First-principles data

When ordered PbTe$_{0.75}$S$_{0.25}$ (Pm$\bar{3}$m, #221) is calculated with revTPSS (remark: doubtful: the cell and its end members may not have kept one structure), the ΔH$_{mix}$ relative to PbTe (Fm$\bar{3}$m) and PbS (Fm$\bar{3}$m) is 59.77 meV atom⁻¹.